Formula  Symmetry  System  Functional  Result
orthorhombic N₂H₉InP₂O₈  Fdd2  -  r²SCAN  bandgap (r2SCAN, SOC not included) 4.78 eV
rhombohedral Zr₂Rh₃Sn₂  R3m  119Sn Mössbauer effect  r²SCAN  average Mössbauer isomer shift (IS) referenced to CaSnO₃ or SnO₂ 1.45 mm/s
trigonal HgHfS₂  P3m1  -  r2SCAN+rVV10  electron DOS mass mde 1.3 m0; effective density of states in the conduction band at 300 K 3.7e+19 cm⁻³; energy separation to the next conduction band 1.82 eV; valence-band hole effective mass 0.74 m0; density of states effective mass of holes 1.3 m0; effective valence band density of states (300 K) 3.8e+19 cm⁻³
tetragonal MnRh₂Ir  I4/mmm  -  r²SCAN  imaginary part of the interband dielectric function at 3 eV 23; imaginary part of the interband dielectric function at 5 eV 6.0
orthorhombic Y₂Cu₂Ag  Cmmm  -  r²SCAN  yttrium 4d occupation number per atom 2.2; band center ε_4d − EF of occupied Y states -2.13 eV; copper 3d occupation number per atom 9.7; band center ε_3d − EF of occupied Cu states -3.44 eV; silver 4d occupation number per atom 9.8; band center ε_4d − EF of occupied Ag states -5.07 eV
Mn2AsP  P-6m2  -  r²SCAN  formation enthalpy -0.48 eV atom⁻¹
tetragonal MgVPd₄  P4/mmm  -  r²SCAN  absolute value of eQV_zz/h at the vanadium nucleus 3.55 MHz; max. NQR freq. (V) 0.737 MHz
rhombohedral Y₈Ga₃Te₄S  R3̄m  -  r2SCAN+rVV10  main component Vzz of the EFG tensor at Ga 7.17 ×10²¹ V/m²; Ga quadrupolar asymmetry parameter ηQ 0.47; absolute value of eQV_zz/h at the gallium nucleus 29.6 MHz; max. NQR freq. (Ga) 15.4 MHz; main component Vzz of the EFG tensor at S 1.55 ×10²¹ V/m²; S quadrupolar asymmetry parameter ηQ 0.00